Computed values

HSE06 hybrid DFT run on silicon, carbon-indium pair (CSi–InSi), charge 0, spin 1/2, about Cs symmetry, nucleus: In with 1 C at 2.31 Å and 3 Si at 2.56 to 2.61 Å, part of the defect, 2.61 Å from the atom with the most spin (remark: the cell is far too small for this state; the isotropic part lacks core polarization) finished: A_iso(¹¹⁵In) = -97.3 MHz, ¹¹⁵In anisotropic HF coupling A_aniso (A∥ = A_iso + 2A_aniso) = 43.1 MHz